| Crystal | System | Method | Remark | Result |
|---|---|---|---|---|
| OH-terminated m-ZrO2(-111) (4.5 bridging OH nm⁻²) | surface Zr atom (bonded to 8 O; 1.9 Å below the adsorbate-free surface's top heavy atom) beside reacted SiH2Cl2 (split into SiH2 (on O) and 2 × Cl (on Zr)), 0.75 nm⁻² coverage | HSE06 ΔSCF on r²SCAN+rVV10 geometries | its lab check passed, but had no case like this; other products may be lower; less sure for a transition metal in a compound | core-level Zr 3d5/2 binding-energy shift (relative to the substrate's own line) 0.08 eV |
| amorphous SiO2 with 4.1 OH per nm² | Zr atom (in a molecule with no bond to the surface; bonded to 3 N and 5 C) of intact adsorbed ZrCp(NMe2)3, coverage 0.69 per nm² | HSE06 ΔSCF on r²SCAN+rVV10 geometries | not checked against measurements; one small patch, and a learned potential made the glass; the surface is metastable, as it has a lower form; at best metastable, as a reacted form is lower; less sure for a transition metal in a compound | core-level Zr 3d5/2 binding-energy shift (relative to Zr bonded to 3 N and 5 C in gaseous ZrCp(NMe2)3) 0.87 eV |